Calculated properties

rhombohedral Al7P2As5 [R3m] by PET-OMat-S (machine-learned potential) => formation energy -0.52 eV/atom